With HSE06, we obtain for the Tl₄ZrTe₄(110) surface (C2/m) (thickness t = 4.0 Å) a theoretical smallest direct gap of 1.307 eV.
With HSE12s, we obtain for RbSr₂TaO₅ (Immm) a theoretical smallest direct gap of 5.264 eV.
Calculations on the PbSnSTe(010) surface (Cm) (thickness t = 6.4 Å) with HSE06 yield a theoretical smallest direct gap of 1.028 eV.
Calculations on the MgGa₂Te₄(101) surface (I4̄2m) (thickness t = 16.1 Å) with HSE06 yield a theoretical smallest direct gap of 1.781 eV.
With HISS+SOC, we obtain for a (110) surface slab of Al₂PAs (roughly 8 Å in thickness, outermost As sites occupied by Sb) a theoretical smallest direct gap of 2.261 eV.
Calculations on BaSrSi (F4̄3m) with N12-SX yield a theoretical smallest direct gap of 0.496 eV.
Calculations on the InAl₂P₂Sb(112̄0) surface (P3m1) (thickness t = 8.1 Å) with HSE06 yield a theoretical smallest direct gap of 1.678 eV.
Calculations on Ga3P2As (Cc) with LDA yield a theoretical smallest direct gap of 1.147 eV.
With HSE06, we obtain for the Ga₄AlP₄Sb(010) surface (Cm) (thickness t = 7.9 Å) a theoretical smallest direct gap of 2.000 eV.
With r2SCAN+rVV10, we obtain for the (001) surface of NiSeS (P213) (5.7 Å film) (remark: doubtful: the gap is so narrow that the bands may be crossed or inverted) a theoretical smallest direct gap of 0.426 eV.
With HSE06+D3(BJ), we obtain for YInSe₃ (R3m) a theoretical smallest direct gap of 1.528 eV.
Calculations on the epsilon-In₂S₃(112̄0) surface (thickness t = 9.9 Å) with r²SCAN yield a theoretical smallest direct gap of 0.950 eV. Experimentally, bulk In2S3 (β, I41/amd) has a smallest direct gap of 2.03 eV (300 K, optical).